Simulation summary

vacant oxygen site near the boundary between (11$\bar{2}$0)-oriented ZnO and its amorphous Al$_2$O$_3$ overlayer, in the ZnO, 0.5 Å away from interface 1 / HISS (remark: one site in one model; a metastable level in HSE06; the same calculation in HSE06 missed its lab check) / +2/+1 CTL relative to the ZnO VBM 2.92 eV / +1/0 CTL relative to the ZnO VBM 2.56 eV